Simulation summary

crystal, symmetry, case, functional, remark, magnetic moment [μB per atom]
Co1 I6 Pb2, "C2/m, No. 12", -, r²SCAN+rVV10, -, 0.33
Cl4 Cs1 F2 K1 Mn1, "I-4m2, No. 119", -, hybrid DFT (HSE06), -, 0.33
Co2 Fe1, "C2/c, No. 15", -, PBEsol+SOC, -, 1.85
D019 WCo3, "P63/mmc, No. 194", "+3% biaxial strain parallel to (10-10), zero out-of-plane strain", optB88-vdW, -, 0.24
CrSnS2, R-3m, -, HSE12s, not the ground state, 0.75
Cr1 F6 In1 Pb1, "P3, No. 143", -, LDA+U+SOC, -, 0.33
TiCrNiAl, F-43m, +1.2% uniaxial strain along [001], WC, -, 0.37
MnFe3Ni2Ge2, Fmmm, -, DFT (r2SCAN), -, 1.39
Ba2FeLi, R3m, -, AM05, not the ground state, 0.59
Fe3 Ru1 Sc4, "Im-3m, No. 229", -, hybrid DFT (HSE06), doubtful: the cell isn't fully relaxed, 1.01
Cu1 Fe1 Pd2, "P4/mmm, No. 123", "ε_[001] = -1.5%, uniaxial", DFT (r2SCAN), -, 0.94
Mo1 Ni1 O3, "R-3, No. 148", +2% equibiaxial strain in (0001), hybrid DFT (HSE06), "doubtful: the cells may be in different spin or electronic states, so their differences needn't come from the stated change", 0.00